Computed values

1. intermediate complex in the gas-phase conversion of PtCl2(CO)2 and SiHCl3 into Pt(SiCl3)Cl(CO)2 and HCl, S = 0, has the new Pt–Si bond and the Pt–Cl bond to be cleaved, lacks the other reacting bonds: ωB97X-D3(BJ) r(Pt–Cl) of the scissile bond 2.30 Å, Mayer bond order of the reaction's scissile Pt–Cl bond 0.77, r(H–Si) of the scissile bond 2.64 Å, Mayer bond order of the reaction's scissile H–Si bond 0.05, Pt-Si bond distance (bond that forms during the reaction) 2.33 Å, Mayer bond order (MBO) of the Pt–Si bond created during the reaction 0.78
2. Zn_Hf near the a-HfO2/a-InGaZnO4 interface, at a depth of 5.5 Å in amorphous HfO2 from interface 2, 7-fold coordinated by O: HISS (remark: one site in one model; a metastable level in HSE06; involves a charge at which the stack's own anions bond to each other; the same calculation in HSE06 missed its lab check) thermodynamic transition level ε(0/-1) relative to the valence band maximum of amorphous InGaZnO4 2.91 eV
3. WC [P-6m2], Ta migration by the interstitial mechanism: optB86b-vdW on r2SCAN geometries (remark: not checked against measurements; a lower path may be missing) 3D migration barrier 3.78 eV, transition-state solution energy of Ta, highest saddle, vs. elemental bulk Ta 14.80 eV, migration barrier for purely interstitial diffusion, without occupying a host lattice site 3.02 eV
4. reaction Al(C2H5)(acac)* → Al(acac)* + C2H5* on Al/Cu-terminated θ-CuAl2(101), acac: acetylacetonate: optB88-vdW//rev-vdW-DF2 (remark: the same calculation in rev-vdW-DF2 missed its lab check) reaction barrier measured from the adsorbed reactant 0.97 eV
5. SiHBr3* → SiBr3* + H* on the Si-terminated Mo5Si3(110) surface: harmonic transition-state theory on rev-vdW-DF2 (remark: this method missed its lab check on barriers; the saddle is mainly another motion than the bond's breaking) log₁₀ of the forward rate constant k_f (s⁻¹) at 200 °C 11.8, log₁₀ of the forward rate constant k_f (s⁻¹) at 300 °C 11.9, log₁₀ of the forward rate constant k_f (s⁻¹) at 400 °C 12.0, log10 of the reverse rate constant in s⁻¹ at 300 °C, per site at unit coverages 0.1, log10 of the reactive sticking probability at 300 °C -0.5
6. [Ni(C6H5N3)2(H2O)4]²⁺(aq), octahedral, triplet, ligand bound by 2 ring N, protonated at ring N ×2; ligand, in any protonation state: benzotriazole: B3LYP-D4/C-PCM with 12 explicit outer waters mean length of the bonds between Ni and the ligand's endocyclic N 2.080 Å, mean Ni–O(aqua) distance 2.127 Å, number of solute–outer water hydrogen bonds with the solute as donor 9, no. of H-bonds accepted from outer H₂O 4
7. elementary step CH2C(O)CHC(CH)O* + O* → CHC(O)CHC(CH)O* + OH* on Ir(100): r2SCAN+rVV10//rev-vdW-DF2 (remark: not checked against measurements) energy change of the surface reaction, each species adsorbed on its own -0.16 eV
8. individual Cl atom on an uncovered InAs(110) substrate: transition-state theory on r2SCAN+rVV10 (remark: this method missed its lab check on barriers) hopping rate per path in the easiest direction at 25 °C 3.9e+06 s⁻¹, hopping rate per path in the easiest direction at 100 °C 5.2e+07 s⁻¹, hopping rate per path in the easiest direction at 250 °C 9.8e+08 s⁻¹, hopping rate per path in the easiest direction at 400 °C 5e+09 s⁻¹
9. bare Rh(111) slab, C atom (in C2H5N; bonded to 2 H and N, and to Rh of the surface) of the adsorbed product of the step NMe2* → MeN=CH2* + H* (earlier: NMe2 is adsorbed alone), adsorbed at an areal density of 1.01/nm²: PBEsol ΔSCF on r2SCAN+rVV10 geometries (remark: not checked against measurements; the product may have lower forms) core-level C 1s binding-energy shift (relative to C bonded to 3 H and N in gaseous HNMe2, after adding the adsorbate-free surface's work function) -1.97 eV
10. a-In2O3, O atom (bonded to 4 In; 2.87 Å from the defect) at an O vacancy (charge +2; the missing O was bonded to 4 In; nearest metals In at 2.2 Å, In at 2.6 Å, In at 2.7 Å, In at 2.8 Å and In at 3.6 Å): HSE06 on r2SCAN geometries (remark: such values missed their lab check; a learned potential made the glass; includes a lasting rearrangement of the glass; the sign means little, as η is near 1) nuclear quadrupole coupling constant C_Q of ¹⁷O -1.23 MHz
11. single F atom adsorbed on monolayer WS2: transition-state theory on r2SCAN+rVV10 (remark: this method missed its lab check on barriers) hopping rate per path in the easiest direction at 25 °C 38000 s⁻¹, hopping rate per path in the easiest direction at 100 °C 1.6e+06 s⁻¹, hopping rate per path in the easiest direction at 250 °C 1.2e+08 s⁻¹, hopping rate per path in the easiest direction at 400 °C 1.3e+09 s⁻¹
12. a (110) superlattice of perovskite SrTiO3 and CaTiO3, 2 and 2 cation planes in turn, stress-free, space group P-1: PBEsol (remark: not checked against measurements) wavenumber of the lowest-lying optic mode at the Brillouin-zone centre (80-atom cell, no LO–TO splitting) 33 cm-1, maximum optical phonon frequency at Γ (80-atom cell, LO–TO splitting neglected) 808 cm-1
13. cobalt aluminide [#221], chemical (antisite) disorder, degree of long-range order 0.91 on a scale from 0 (random) to 1 (ordered), ferromagnetic initial guess: r2SCAN on PBEsol geometries (remark: from only two cells; a cell was relaxed with other moments than it ended with; this functional tends to overestimate metals' moments) density of states at the Fermi level 0.34 states/(eV atom), total energy per atom referenced to the perfect lattice 0.070 eV/atom
14. zinc-blende GaAs [F-43m], O on As's site next to interstitial H, net spin 1 μB at charge +1 and 0 μB at charge 0, in a metastable form at charge 0: DD-r2SCAN (remark: one charge is never the lowest (negative U); it has rearranged away from the named sites; such values missed their lab check) vertical optical emission energy, conduction band to defect, charge +1 before capture 0.26 eV, vertical valence-band-to-defect transition energy, initial charge +1 1.09 eV
15. β-Ga2O3 [C2/m], N on O's site next to interstitial H, on the O site with 3 Ga neighbours at a mean 1.91 Å, net spin 1 μB at charge +3 and 0 μB at charge +2, in a metastable form at charge +2: DD-r2SCAN (remark: the pair isn't bound at some charges; the host also self-traps holes; such barriers missed their lab check, and real ones can be far lower) classical barrier for hole capture at charge state +2 (configuration-coordinate diagram) 0.08 eV, hole capture barrier from Marcus theory (initial charge state +2) 0.12 eV
16. zinc-blende InP [F-43m], P on In's site, charge +1, spin 1/2, about C3v symmetry, nucleus: P with 4 P at 2.28 to 2.61 Å, part of the defect, 2.61 Å from the atom with the most spin: HSE06 (remark: its structure isn't quite that of the measured centre; the isotropic part lacks core polarization) isotropic ³¹P hyperfine coupling constant 2339 MHz, ³¹P anisotropic hyperfine coupling constant b (A∥ = a + 2b) 25.2 MHz
17. cubic yttrium oxide [#206], zinc at the yttrium position, Y site type: 6 × O at mean 2.28 Å, spin polarization 1 μB at q = 0 and 0 μB at q = -1: HISS + one-dimensional multiphonon theory with HSE06 coupling (remark: the same atoms are lower as another defect; the host also self-traps holes; from an extrapolated curve; near or past the s-wave limit, so it only shows fast capture; such values missed their lab check badly, and real capture can be far faster) direct multiphonon-emission cross section for valence-band hole capture at 300 K, q = -1 1.5e-14 cm²
18. near-interface Si vacancy in SiO2/Si(111), Δz = 1.5 Å into Si from interface 2, site with coordination 4 (all Si): r2SCAN (remark: one site in one model; one charge is only metastable; the defect moves or rebonds away from this site; the same calculation in HSE06 missed its lab check) +2/+1 trap level above the silicon valence band edge -0.69 eV
19. gallium phosphide, titanium at the gallium position, charge 0, spin 1/2, about D2 symmetry, nucleus: P with 4 Ga at 2.36 Å, 5.96 Å from the atom with the most spin, mean of 4 alike: r2SCAN on HSE06 geometries spin-up minus spin-down electron count in the atom's Voronoi cell -0.002 electrons
20. zirconia [#14], baddeleyite cell with a < b < c and β = 99°, tensile strain along [001] under uniaxial-stress conditions: PBEsol (remark: the same calculation in r2SCAN missed its lab check; the functionals may not fail in the same way) ideal tensile strength (first maximum of the true stress) 18.2 GPa
21. Pmc2₁ MgZnO2 with an Ge-for-Mg substitution level of 3.12% (6.6×10²⁰ cm⁻³), ordered alloy supercell, periodic charge-neutral doping, pristine r2SCAN lattice constants, SOC not included: LAK on r2SCAN geometries (remark: not checked against measurements) doping-induced shift of the lowest sublevel of the split valence band edge -0.188 eV, share of the valence-band-edge spectral weight in the lowest split level 14 %, doping-induced shift of the second-lowest VBM-derived level 0.006 eV, weight of the second-lowest split VBM level in the spectral function 68 %, doping-induced shift of the third-lowest split valence band edge level 0.285 eV, spectral weight of level 3 (third-lowest in energy) of the split valence band edge 9 %
22. aluminum nitride, osmium at the aluminum position, charge +2, spin 1/2, about Cs symmetry, nucleus: Al with 4 N at 1.87 to 1.95 Å, 3.25 Å from the atom with the most spin, mean of 2 alike: r2SCAN on HSE06 geometries e²qQ/h of ²⁷Al 5.31 MHz, spin-up minus spin-down electron count in the atom's Voronoi cell 0.006 electrons
23. gallium nitride, boron–phosphorus defect pair (B_Ga–P_N), charge 0, Cs symmetry, local vibrational mode: the 3rd highest of 7, mostly of atoms other than the defect's B, in a phonon gap: r2SCAN (remark: its lab check passed, but had no case like this) harmonic vibrational wavenumber 469 cm-1, harmonic local-mode frequency with boron-10 substituted for the defect's boron-11 atom 470 cm-1
24. S substituting for one Si atom at a depth of 5.0 Å in Si/Ti-terminated TiSi(210), unit-cell axes b < c < a: RPBE on rescaled rev-vdW-DF2 geometries (remark: the same calculation in rev-vdW-DF2 missed its lab check on pure metals) S_Si defect formation energy with chemical potentials from gas-phase H2S minus H2 for S and the elemental solid for Si 0.73 eV